Computed values

We ran DFT-HSE06 on C on N's site next to Li on Al's site in wurtzite AlN in P63mc (charge -2, spin 1/2, about C3v symmetry, nucleus: Al with 1 C at 1.89 Å and 3 N at 1.89 to 1.94 Å, 1.89 Å from the atom with the most spin, mean of 3 alike) and found that its quadrupole coupling eQVzz/h of ²⁷Al is -10.2 MHz, its field-gradient asymmetry η is 0.61, its net spin on the atom (in its Voronoi cell) is 0.013 electrons, its net s spin on the atom (in its PAW sphere) is -0.004 electrons, its net p spin on the atom (in its PAW sphere) is -0.003 electrons and its net d spin on the atom (in its PAW sphere) is 0.007 electrons.
When Ta at an interstitial site in alpha-Al₂O₃ in R-3c, no. 167 (charge +1, spin 1, about S6 symmetry, nucleus: Al with 6 O at 1.85 to 1.98 Å, 5.15 Å from the atom with the most spin, mean of 6 alike) is calculated with PBEsol on HSE06 geometries, the quadrupole coupling eQVzz/h of ²⁷Al is 2.27 MHz and the net spin on the atom (in its Voronoi cell) is 0.001 electrons.